First-principles data

When the (10-10) surface of HfTiC2 [R-3m] (3.7 Å film) is calculated with DFT-PBE, the mean NN distance is 2.099 Å, the geometric slab thickness excluding atomic radii is 2.340 Å and the separation of the closest pair of atoms is 2.047 Å.
When the (11-20) surface plane of trigonal Be2CaCS [P3m1] (3.4 Å thin film) is calculated with DFT-PBE, the mean NN distance is 1.898 Å, the geometric slab thickness excluding atomic radii is 2.060 Å and the separation of the closest pair of atoms is 1.644 Å.
We ran DFT-PBEsol on the (001) surface plane of Ni (8.7 Å thin film) and found that its mean NN distance is 2.414 Å, its geometric slab thickness excluding atomic radii is 6.827 Å and its separation of the closest pair of atoms is 2.405 Å.
When the (010) surface plane of orthorhombic GeSiO4 [P2_12_12] (4.7 Å thin film) is calculated with DFT-PBE, the mean NN distance is 1.677 Å, the geometric slab thickness excluding atomic radii is 4.013 Å and the separation of the closest pair of atoms is 1.632 Å.
We ran DFT-PBE on the (11-20) surface plane of rhombohedral GeSiCSn [R3m] (3.8 Å thin film) and found that its mean NN distance is 2.016 Å, its geometric slab thickness excluding atomic radii is 2.924 Å and its separation of the closest pair of atoms is 1.792 Å.
When the (110) surface plane of monoclinic Sn4Ni3 [C2/m] (3.9 Å thin film) is calculated with DFT-PBE, the mean NN distance is 2.540 Å, the geometric slab thickness excluding atomic radii is 2.765 Å and the separation of the closest pair of atoms is 2.473 Å.
When the (010) surface plane of monoclinic Cd3SSeTe [Cm] (6.5 Å thin film) is calculated with DFT-PBEsol, the mean NN distance is 2.555 Å, the geometric slab thickness excluding atomic radii is 4.965 Å and the separation of the closest pair of atoms is 2.459 Å.
When the (111) surface plane of cubic Mn [Fm-3m] (10.1 Å thin film) is calculated with DFT-PBE (remark: doubtful), the mean NN distance is 2.403 Å, the geometric slab thickness excluding atomic radii is 7.948 Å and the separation of the closest pair of atoms is 2.385 Å.
When the (110) surface of zinc-blende ZnSe [F-43m] (10.1 Å film) is calculated with DFT-PBE, the mean NN distance is 2.439 Å, the geometric slab thickness excluding atomic radii is 8.427 Å and the separation of the closest pair of atoms is 2.410 Å.
We ran DFT-PBEsol on the (11-20) surface of Cu6Zn [R-3m] (3.8 Å film) and found that its mean NN distance is 2.432 Å, its geometric slab thickness excluding atomic radii is 2.661 Å and its separation of the closest pair of atoms is 2.375 Å.
We ran DFT (r2SCAN) on the (11-20) surface plane of rhombohedral In5P2AsSb2 [R3m] (4.4 Å thin film) and found that its mean NN distance is 2.587 Å, its geometric slab thickness excluding atomic radii is 3.193 Å and its separation of the closest pair of atoms is 2.489 Å.
We ran DFT-PBEsol on the (100) surface plane of orthorhombic ZrHfO4 [Pmmn] (5.4 Å thin film) and found that its mean NN distance is 2.067 Å, its geometric slab thickness excluding atomic radii is 3.784 Å and its separation of the closest pair of atoms is 2.023 Å.
When the (001) surface plane of rock-salt GaN (8.4 Å thin film) is calculated with DFT-PBEsol, the mean NN distance is 2.087 Å, the geometric slab thickness excluding atomic radii is 6.351 Å and the separation of the closest pair of atoms is 2.067 Å.
We ran DFT-PBE on the (11-20) surface plane of rhombohedral CoMnV2Sb2 [R3m] (8.3 Å thin film) (remark: doubtful) and found that its mean NN distance is 2.348 Å, its geometric slab thickness excluding atomic radii is 6.834 Å and its separation of the closest pair of atoms is 2.194 Å.
When the (110) surface plane of rock-salt TaC [Fm-3m] (6.3 Å thin film) is calculated with DFT-PBE, the mean NN distance is 2.129 Å, the geometric slab thickness excluding atomic radii is 4.741 Å and the separation of the closest pair of atoms is 2.091 Å.
When a (110) surface slab of AlPd (approximately 9 Å thick, with Ti on the outermost Al sites) is calculated with DFT-PBEsol, the mean NN distance is 2.596 Å, the thickness d from the bottommost to the topmost atom is 6.798 Å and the substituent–host NN distance in the slab is 2.653 Å.
When the (101) surface plane of tetragonal Al4CuPt [P4/mmm] (6.7 Å thin film) is calculated with DFT-PBEsol, the mean NN distance is 2.455 Å, the geometric slab thickness excluding atomic radii is 4.833 Å and the separation of the closest pair of atoms is 2.438 Å.
We ran DFT-PBEsol on the (001) surface plane of orthorhombic Pt2Ge3 [Pnma] (9.3 Å thin film) and found that its mean NN distance is 2.455 Å, its geometric slab thickness excluding atomic radii is 8.209 Å and its separation of the closest pair of atoms is 2.415 Å.
When the (10-10) surface of Mn3Ir [P63/mmc] (4.4 Å film) is calculated with DFT-PBEsol (remark: doubtful), the mean NN distance is 2.358 Å, the geometric slab thickness excluding atomic radii is 2.789 Å and the separation of the closest pair of atoms is 2.309 Å.
When the (11-20) surface of LiInTe2 [P3m1] (4.5 Å film) is calculated with DFT-PBEsol, the mean NN distance is 2.678 Å, the geometric slab thickness excluding atomic radii is 3.199 Å and the separation of the closest pair of atoms is 2.641 Å.
When the (11-20) surface plane of hexagonal SnNaP [P6_3mc] (3.9 Å thin film) is calculated with DFT (r2SCAN), the mean NN distance is 2.586 Å, the geometric slab thickness excluding atomic radii is 1.934 Å and the separation of the closest pair of atoms is 2.473 Å.
We ran DFT-PBEsol on the (101) surface plane of tetragonal Co2B [I4/mcm] (4.8 Å thin film) and found that its mean NN distance is 2.041 Å, its geometric slab thickness excluding atomic radii is 3.490 Å and its separation of the closest pair of atoms is 2.013 Å.
When the (11-20) surface plane of rhombohedral InAlN2 [R3m] (4.9 Å thin film) is calculated with DFT-PBEsol, the mean NN distance is 1.895 Å, the geometric slab thickness excluding atomic radii is 3.631 Å and the separation of the closest pair of atoms is 1.810 Å.
When the (010) surface of HfTiO4 [Pc] (10.0 Å film) is calculated with DFT-PBE, the mean NN distance is 1.894 Å, the geometric slab thickness excluding atomic radii is 9.421 Å and the separation of the closest pair of atoms is 1.772 Å.
We ran DFT-PBEsol on the (11-20) surface plane of rhombohedral Ge2STe [R3m] (8.0 Å thin film) and found that its mean NN distance is 2.533 Å, its geometric slab thickness excluding atomic radii is 6.347 Å and its separation of the closest pair of atoms is 2.426 Å.
We ran DFT-PBE on the (010) surface plane of orthorhombic CrSb2 [Pnnm] (3.4 Å thin film) (remark: not the ground state) and found that its mean NN distance is 2.822 Å, its geometric slab thickness excluding atomic radii is 2.016 Å and its separation of the closest pair of atoms is 2.822 Å.
We ran DFT-PBEsol on the (11-20) surface plane of trigonal SnLi2N2 [P-3m1] (6.5 Å thin film) and found that its mean NN distance is 2.034 Å, its geometric slab thickness excluding atomic radii is 5.258 Å and its separation of the closest pair of atoms is 1.995 Å.
When the (001) surface plane of NaCl-type KI (14.4 Å thin film) is calculated with DFT-PBE, the mean NN distance is 3.565 Å, the geometric slab thickness excluding atomic radii is 10.87 Å and the separation of the closest pair of atoms is 3.535 Å.
When the (100) surface plane of tetragonal PbMgO2 [P4/nmm] (8.0 Å thin film) is calculated with DFT-PBE, the mean NN distance is 2.071 Å, the geometric slab thickness excluding atomic radii is 7.102 Å and the separation of the closest pair of atoms is 1.866 Å.
We ran DFT-PBEsol on a (001) film of ScS (about 8 Å thick, with In for the outermost Sc) and found that its mean NN distance is 2.613 Å, its thickness d from the bottommost to the topmost atom is 6.970 Å and its substituent–host NN distance in the slab is 2.739 Å.
When the (100) surface of La2Ni2In [P4/mbm] (3.8 Å film) is calculated with DFT (r2SCAN), the mean NN distance is 2.519 Å, the geometric slab thickness excluding atomic radii is 3.023 Å and the separation of the closest pair of atoms is 2.445 Å.
When a 2D form of monoclinic Mo3TaSe8 [Cm] (1L) is calculated with r2SCAN+D3(BJ), the mean NN distance is 2.534 Å, the thickness d from the bottommost to the topmost atom is 3.338 Å, the lattice parameter along the a axis is 3.354 Å and the lattice parameter b is 11.61 Å.